Simulation summary

Formula	System	Method	Remark	q_Bader of the reacting O atom at the transition state [e]	q_Bader of the reacting H atom at the transition state [e]	q_Bader of the reacting Ru atom at the transition state [e]	q_Bader of the reacting C atom at the transition state [e]
a-SiO2 (4.1 OH/nm²)	reaction O-H* + Ru(EtCp)2 → O-Ru(EtCp)* + EtCpH (Ru(EtCp)2 = bis(ethylcyclopentadienyl)ruthenium) at a full inhibitor layer of methanesulfonic acid (bound by MeSO3H + OH* → CH3SO3* + H2O; 3.4 per nm²), 1.45 nm² periodic slab model	r2SCAN+rVV10	a spectator ligand has slipped on or left its metal; one patch of a glass that a learned potential made; the slab has a lower form	-1.46	0.29	0.61	-0.08